DFT-r2SCAN run on Y6Zn5Sn (space group Cmmm, no. 65) finished: unscreened plasma energy of the conduction electrons = 2.73 eV, minimum unscreened ħω_p over polarizations = 2.27 eV, position of the lowest plasmon resonance = 12.89 eV, solar absorptance αs (opaque) = 46 %, daylight transmission at 10 nm thickness = 22 %, hyperbolic spectral bandwidth Δ(ħω) = 0.00 eV
DFT-r2SCAN run on TaPt5 (space group Cmmm) finished: unscreened plasma energy of the conduction electrons = 4.54 eV, minimum unscreened ħω_p over polarizations = 3.68 eV, position of the lowest plasmon resonance = 13.21 eV, solar absorptance αs (opaque) = 39 %, daylight transmission at 10 nm thickness = 14 %, hyperbolic spectral bandwidth Δ(ħω) = 0.00 eV
DFT-r2SCAN run on ScAg2Ga (space group P63/mmc, no. 194) finished: unscreened plasma energy of the conduction electrons = 4.33 eV, minimum unscreened ħω_p over polarizations = 3.14 eV, position of the lowest plasmon resonance = 11.97 eV, solar absorptance αs (opaque) = 43 %, daylight transmission at 10 nm thickness = 24 %, hyperbolic spectral bandwidth Δ(ħω) = 0.00 eV
DFT-r2SCAN run on Ca3LaGa4 (space group P4/mmm) finished: unscreened plasma energy of the conduction electrons = 5.05 eV, minimum unscreened ħω_p over polarizations = 4.89 eV, position of the lowest plasmon resonance = 11.29 eV, quasi-static Q_LSPR (−ε1/ε2) at 633 nm = 0.36, solar absorptance αs (opaque) = 36 %, daylight transmission at 10 nm thickness = 24 %
DFT-r2SCAN run on Ca8PtAg2 (space group C2/m, no. 12) finished: unscreened plasma energy of the conduction electrons = 3.09 eV, minimum unscreened ħω_p over polarizations = 2.98 eV, position of the lowest plasmon resonance = 9.74 eV, quasi-static Q_LSPR (−ε1/ε2) at 633 nm = 1.1, solar absorptance αs (opaque) = 34 %, daylight transmission at 10 nm thickness = 51 %
DFT-r2SCAN run on Tb2Ni2Sn (space group Immm) finished: unscreened plasma energy of the conduction electrons = 3.61 eV, minimum unscreened ħω_p over polarizations = 2.96 eV, position of the lowest plasmon resonance = 14.15 eV, quasi-static Q_LSPR (−ε1/ε2) at 633 nm = 0.07, solar absorptance αs (opaque) = 44 %, daylight transmission at 10 nm thickness = 25 %
DFT-r2SCAN run on Ag7Au2In2Sn (space group Imm2, no. 44) finished: unscreened plasma energy of the conduction electrons = 5.99 eV, minimum unscreened ħω_p over polarizations = 4.63 eV, quasi-static Q_LSPR (−ε1/ε2) at 633 nm = 1.0, solar absorptance αs (opaque) = 25 %, daylight transmission at 10 nm thickness = 30 %, hyperbolic spectral bandwidth Δ(ħω) = 0.00 eV
DFT-r2SCAN run on Pd9In2Sn (space group P4/mmm, no. 123) finished: unscreened plasma energy of the conduction electrons = 4.37 eV, minimum unscreened ħω_p over polarizations = 4.05 eV, quasi-static Q_LSPR (−ε1/ε2) at 633 nm = 0.43, solar absorptance αs (opaque) = 37 %, daylight transmission at 10 nm thickness = 19 %, hyperbolic spectral bandwidth Δ(ħω) = 0.00 eV
DFT-r2SCAN run on SrCu2BS4 (space group I-42m, no. 121) finished: unscreened plasma energy of the conduction electrons = 2.16 eV, minimum unscreened ħω_p over polarizations = 2.08 eV, position of the lowest plasmon resonance = 17.91 eV, solar absorptance αs (opaque) = 76 %, daylight transmission at 10 nm thickness = 87 %, hyperbolic spectral bandwidth Δ(ħω) = 0.00 eV
DFT-r2SCAN run on Ag5Ga2 (space group C2/c) finished: unscreened plasma energy of the conduction electrons = 6.40 eV, minimum unscreened ħω_p over polarizations = 6.04 eV, quasi-static Q_LSPR (−ε1/ε2) at 633 nm = 1.1, solar absorptance αs (opaque) = 21 %, daylight transmission at 10 nm thickness = 24 %, hyperbolic spectral bandwidth Δ(ħω) = 0.00 eV
DFT-r2SCAN run on Pd2ZrAl (space group P63/mmc, no. 194) finished: unscreened plasma energy of the conduction electrons = 4.57 eV, minimum unscreened ħω_p over polarizations = 3.69 eV, position of the lowest plasmon resonance = 13.68 eV, solar absorptance αs (opaque) = 48 %, daylight transmission at 10 nm thickness = 27 %, hyperbolic spectral bandwidth Δ(ħω) = 0.00 eV
DFT-r2SCAN run on SrCa12Ag6 (space group Im-3) finished: unscreened plasma energy of the conduction electrons = 2.84 eV, position of the lowest plasmon resonance = 4.10 eV, extent of the optically clear region above the plasmon energy = 0.00 eV, quasi-static Q_LSPR (−ε1/ε2) at 633 nm = 1.7, solar absorptance αs (opaque) = 26 %, daylight transmission at 10 nm thickness = 56 %
DFT-r2SCAN run on CoNiCuGe (space group F-43m, no. 216) finished: unscreened plasma energy of the conduction electrons = 4.90 eV, position of the lowest plasmon resonance = 16.38 eV, quasi-static Q_LSPR (−ε1/ε2) at 633 nm = 0.33, solar absorptance αs (opaque) = 41 %, daylight transmission at 10 nm thickness = 31 %, average interband ε₂ between 800 and 2500 nm = 28
DFT-r2SCAN run on ThRu2GeSi (space group I4mm, no. 107) finished: unscreened plasma energy of the conduction electrons = 4.39 eV, minimum unscreened ħω_p over polarizations = 3.45 eV, position of the lowest plasmon resonance = 16.53 eV, solar absorptance αs (opaque) = 51 %, daylight transmission at 10 nm thickness = 27 %, hyperbolic spectral bandwidth Δ(ħω) = 0.00 eV
DFT-r2SCAN run on TiNb4Zn (space group P4/mmm, no. 123) finished: unscreened plasma energy of the conduction electrons = 5.03 eV, minimum unscreened ħω_p over polarizations = 3.80 eV, position of the lowest plasmon resonance = 10.77 eV, quasi-static Q_LSPR (−ε1/ε2) at 633 nm = 0.25, solar absorptance αs (opaque) = 35 %, daylight transmission at 10 nm thickness = 21 %
DFT-r2SCAN run on Mg3Cu8Ge (space group R3m) finished: unscreened plasma energy of the conduction electrons = 4.83 eV, minimum unscreened ħω_p over polarizations = 4.66 eV, position of the lowest plasmon resonance = 12.96 eV, quasi-static Q_LSPR (−ε1/ε2) at 633 nm = 0.64, solar absorptance αs (opaque) = 27 %, daylight transmission at 10 nm thickness = 24 %
DFT-r2SCAN run on Ni3PtSi2 (space group P4mm, no. 99) finished: unscreened plasma energy of the conduction electrons = 3.52 eV, minimum unscreened ħω_p over polarizations = 3.13 eV, position of the lowest plasmon resonance = 19.76 eV, solar absorptance αs (opaque) = 45 %, daylight transmission at 10 nm thickness = 24 %, hyperbolic spectral bandwidth Δ(ħω) = 0.00 eV
DFT-r2SCAN run on La2Pd3AuSi4 (space group P-4m2) finished: unscreened plasma energy of the conduction electrons = 4.78 eV, minimum unscreened ħω_p over polarizations = 3.65 eV, position of the lowest plasmon resonance = 14.77 eV, quasi-static Q_LSPR (−ε1/ε2) at 633 nm = 0.05, solar absorptance αs (opaque) = 43 %, daylight transmission at 10 nm thickness = 33 %
DFT-r2SCAN run on Hf4MnZn3 (space group P4/mmm, no. 123) finished: unscreened plasma energy of the conduction electrons = 2.68 eV, minimum unscreened ħω_p over polarizations = 1.33 eV, position of the lowest plasmon resonance = 15.76 eV, solar absorptance αs (opaque) = 47 %, daylight transmission at 10 nm thickness = 19 %, hyperbolic spectral bandwidth Δ(ħω) = 0.00 eV
DFT-r2SCAN run on L12 LiAl3 finished: unscreened plasma energy of the conduction electrons = 8.83 eV, position of the lowest plasmon resonance = 14.78 eV, quasi-static Q_LSPR (−ε1/ε2) at 633 nm = 0.61, solar absorptance αs (opaque) = 21 %, daylight transmission at 10 nm thickness = 9 %, average interband ε₂ between 800 and 2500 nm = 40
DFT-r2SCAN run on IrB (space group P63/mmc, no. 194) finished: unscreened plasma energy of the conduction electrons = 4.79 eV, minimum unscreened ħω_p over polarizations = 4.58 eV, position of the lowest plasmon resonance = 23.63 eV, solar absorptance αs (opaque) = 48 %, daylight transmission at 10 nm thickness = 28 %, hyperbolic spectral bandwidth Δ(ħω) = 0.00 eV
DFT-r2SCAN run on V6Mo5Rh (space group Immm) finished: unscreened plasma energy of the conduction electrons = 5.52 eV, minimum unscreened ħω_p over polarizations = 5.34 eV, position of the lowest plasmon resonance = 11.09 eV, quasi-static Q_LSPR (−ε1/ε2) at 633 nm = 0.21, solar absorptance αs (opaque) = 33 %, daylight transmission at 10 nm thickness = 15 %
DFT-r2SCAN run on Ti4Zn2N (space group Fd-3m, no. 227) finished: unscreened plasma energy of the conduction electrons = 1.57 eV, position of the lowest plasmon resonance = 15.39 eV, solar absorptance αs (opaque) = 44 %, daylight transmission at 10 nm thickness = 21 %, average interband ε₂ between 800 and 2500 nm = 39
DFT-r2SCAN run on La2MgNi (space group P4/mmm, no. 123) finished: unscreened plasma energy of the conduction electrons = 3.98 eV, minimum unscreened ħω_p over polarizations = 3.44 eV, position of the lowest plasmon resonance = 10.98 eV, quasi-static Q_LSPR (−ε1/ε2) at 633 nm = 0.21, solar absorptance αs (opaque) = 40 %, daylight transmission at 10 nm thickness = 25 %